DFT results

## COOH* on dmpd-precovered Ru(10-15) (1.2 dmpd/nm²), 1.69 nm² cell, dmpd: 2,4-dimethylpentadienyl
RPBE//rev-vdW-DF2 results
remark: the same calculation in rev-vdW-DF2 missed its lab check on clean surfaces
formation energy (gas-phase references: H2O, CH4, H2): 1.66 eV

## N-on-O substitutional defect near the amorphous Al2O3/amorphous InGaZn4O7 heterointerface, 0.3 Å into the amorphous Al2O3 from interface 1, at a site bonded to 1 Al + 1 Ga + 2 Zn, Fermi level at the VBM of amorphous InGaZn4O7, against N2 molecules and O2 molecules
HISS results
remark: one site in one model; includes a wider rearrangement of the stack; not converged with the cell's size; an unsure charge correction; not checked against measurements
E^f (q = +5): -2.79 eV

## Cl interstitial in amorphous In-Ga-Zn-O (In:Ga:Zn = 3:1:1), for E_F at the CB minimum and ½Cl2 as the reservoir, at the position where Cl settles at charge -1 as chloride, with bond distances to In of 2.52, 2.56 and 2.71 Å
DFT-HSE06 results
remark: a learned potential made the glass; not checked against measurements; one site in one model; includes a lasting rearrangement of the glass
defect formation energy E^f[X^q] for q = -1: -0.67 eV

## SiH2CH3* on Si-terminated NiSi2(111) precovered by PF3* at 1.7 nm⁻², 1.15 nm² of surface per periodic cell
RPBE//rev-vdW-DF2 results
remark: the same calculation in rev-vdW-DF2 missed its lab check on clean surfaces; an adsorbed state may be short-lived
formation energy (gas-phase references: CH4, SiH4, H2): -0.01 eV
change in adsorbate binding energy from the clean surface (positive = weakened, negative = strengthened): -0.08 eV

## H_ad on the Al-terminated Al3Ti(110) slab already bearing 8.6 CH3 adsorbates per nm², 1.4 nm² of surface per periodic cell
optB88-vdW//rev-vdW-DF2 results
remark: the same calculation in rev-vdW-DF2 missed its lab check on clean surfaces; the surface itself rearranges; the layer rearranges into a lower form than its reference; the layer is metastable
formation energy relative to H2(g): -0.26 eV
change in adsorbate binding energy from the clean surface (positive = weakened, negative = strengthened): -0.12 eV

## NH2* on CN-precovered Ir(111), 6.8 CN nm⁻², 1.03 nm² of surface per periodic cell
r2SCAN+rVV10//rev-vdW-DF2 results
remark: the same calculation in rev-vdW-DF2 missed its lab check on clean surfaces; the search may have missed a lower arrangement of the layer
E_f (vs. NH3(g), H2(g)): -0.53 eV
change in adsorbate binding energy from the clean surface (positive = weakened, negative = strengthened): 0.08 eV

## PH on the (101) face of Al/Cu-terminated θ-CuAl2
r2SCAN+rVV10//rev-vdW-DF2 results
remark: the same calculation in rev-vdW-DF2 missed its lab check
E_f (vs. PH3(g), H2(g)): -0.86 eV

## C_ad on the Al-terminated RuAl(100) slab already bearing 11.2 CO adsorbates per nm², 1.07 nm² of surface per periodic cell
optB88-vdW//rev-vdW-DF2 results
remark: the same calculation in rev-vdW-DF2 missed its lab check on clean surfaces; an adsorbed state may be short-lived
E_f (vs. CH4(g), H2(g)): 3.21 eV
change in adsorbate binding energy from the clean surface (positive = weakened, negative = strengthened): 0.74 eV

## SiClCH3 adsorbed on Co/Si-terminated CoSi2(110)
rev-vdW-DF2 results
remark: this method missed its lab check
ΔE_f [CH4(g)/SiH4(g)/HCl(g)/H2(g) reference]: -1.41 eV

## interstitial H in the SiO2/Si(110) interface region, 5.2 Å into a-SiO2 from interface 2, 1 O neighbours at q = +1, 1 Si neighbours at q = -1, E_F = E_VBM(Si), vs. H2 molecules
DFT-r2SCAN results
remark: one site in one model; its depth differs with its charge; not checked against measurements
E^f (q = -1): 2.68 eV

## C-on-Hf substitutional defect near the amorphous HfO2/amorphous SiO2 heterointerface, 0.1 Å into the amorphous SiO2 from interface 2, at a site bonded to 7 O, Fermi level at the VBM of amorphous HfO2, against graphite and hcp Hf
DFT-HSE06 results
remark: one site in one model; includes a wider rearrangement of the stack; a hybrid's energy for a metal is a doubtful reference; not checked against measurements
E^f (q = +1): 7.08 eV

## Cp adsorbed on Si-terminated PtSi(011) (axes b < a < c) precovered with 15.8 Si per nm², 1.58 nm² cell
rev-vdW-DF2 results
remark: this method missed its lab check on clean surfaces; the search may have missed a lower arrangement of the layer
E_f (vs. CH4(g), H2(g)): 4.82 eV
change in adsorbate binding energy from the clean surface (positive = weakened, negative = strengthened): 0.04 eV

## SiH2F–NiSi(010) adsorption system (nickel/silicon surface termination, Miller indices in the b < a < c setting)
r2SCAN+rVV10//rev-vdW-DF2 results
remark: the same calculation in rev-vdW-DF2 missed its lab check; a bond is so stretched that an adsorbate may be little more than its pieces; some starts fell apart, so it may be short-lived
formation energy (gas-phase references: HF, SiH4, H2): -2.49 eV

## near-interface V_O, SiO2 on the polar faces of Al0.25Ga0.75N, 4.4 Å into the amorphous SiO2 from interface 1, the metal face, (0001), of Al0.25Ga0.75N against SiO2, at a site bonded to 2 Si, Fermi level at the VBM of Al0.25Ga0.75N, against O2 molecules
DFT-r2SCAN results
remark: one site in one model; not checked against measurements
E^f (q = 0): 5.56 eV

## gallium interstitial close to the amorphous Al2O3/amorphous InGa3Zn2O8 interface, 5.2 Å into the amorphous Al2O3 from interface 2, bonded to 4 O at charge +3, bonded to 1 O at charge +1, Fermi level at the VBM of amorphous InGa3Zn2O8, against α-Ga
DFT-HSE06 results
remark: one site in one model; a hybrid's energy for a metal is a doubtful reference; not checked against measurements
E^f (q = +3): -7.80 eV
E^f (q = +2): -4.21 eV
E^f (q = +1): -1.15 eV

## SiI3/Si-covered δ-Ni2Si(100) (b < a < c, Ni-terminated, 13.4 Si/nm²), 1.05 nm² of surface per periodic cell
RPBE//rev-vdW-DF2 results
remark: the same calculation in rev-vdW-DF2 missed its lab check on clean surfaces; the surface itself rearranges
formation energy (gas-phase references: HI, SiH4, H2): -2.27 eV

## an O vacancy near the interface of SiO2 on the polar faces of 4H-SiC (model 3), 5.2 Å into the amorphous SiO2 from interface 2, the C face, (000-1), of 4H-SiC against SiO2, at a site bonded to 2 Si, Fermi level at the VBM of 4H-SiC, against O2 molecules
DFT-HSE06 results
remark: one site in one model; not checked against measurements
E^f (q = +1): 5.69 eV
E^f (q = 0): 5.86 eV

## HfCpCl2 adsorbed on Hf/N-terminated HfN(100)
optB88-vdW//rev-vdW-DF2 results
remark: the same calculation in rev-vdW-DF2 missed its lab check
ΔE_f [Hf(s), CH4(g), HCl(g), H2(g) reference]: -0.91 eV

## cubic Mo3Al (space group Pm-3n), neutral Mo vacancy
RPBE on r2SCAN geometries results
remark: not checked against measurements
formation energy relative to bulk Mo: 3.05 eV

## CH2CHCH on the Si-terminated RhSi(011) surface (MnP type, axes b < a < c) with a precoverage of 6.3 Cl per nm², 1.58 nm² of surface per periodic cell
r2SCAN+rVV10//rev-vdW-DF2 results
remark: the same calculation in rev-vdW-DF2 missed its lab check on clean surfaces
E_f (vs. CH4(g), H2(g)): 3.31 eV
change in adsorbate binding energy from the clean surface (positive = weakened, negative = strengthened): 0.51 eV

## O vacancy in the near-interface region of amorphous Al2O3 on a single MoS2 layer, site with bonds to 3 Al in the amorphous Al2O3 layer, 5.2 Å from interface 1, E_F at the top of the monolayer MoS2 valence band, with respect to O2 molecules
HISS results
remark: one site in one model; not converged with the cell's size; a lower structure may be missing; not checked against measurements
E^f (q = +2): -0.47 eV

## O vacancy with one H inside, in amorphous InWO (cation ratio In:W = 14:1), mean over sites, E_F = E_c, versus ½O2 and ½H2
DFT-r2SCAN results
remark: a learned potential made the glass; not checked against measurements; single trapped electrons weren't searched, and may be lower in hybrids; some of its traps are shallow in r2SCAN, and may ionise in a larger cell; at some sites another trap is over 1 eV lower
defect formation energy E^f[X^q] for q = -1: 5.44 eV

## Al(N(CH3)2)2Cp adsorbed on Al/Cu-terminated η2-CuAl(001) (axes b < c < a)
RPBE//rev-vdW-DF2 results
remark: the same calculation in rev-vdW-DF2 missed its lab check; an adsorbate's ring lies on the surface, and has nearly left its metal
formation energy referenced to the free CpAl(N(CH3)2)2 molecule: -1.01 eV
ΔE_f [Al(s), CH4(g), NH3(g), H2(g) reference]: 9.96 eV

## Ga_As near the HfO2/GaAs(110) interface, 7.3 Å into the GaAs from interface 1, the upper (110) face of GaAs against HfO2, at a site bonded to 4 Ga, Fermi level at the VBM of GaAs, against α-Ga and grey As
HISS results
remark: one site in one model; a hybrid's energy for a metal is a doubtful reference; not checked against measurements
E^f (q = +2): 3.03 eV
E^f (q = +1): 2.85 eV
E^f (q = 0): 2.96 eV
E^f (q = -1): 3.42 eV
E^f (q = -2): 4.25 eV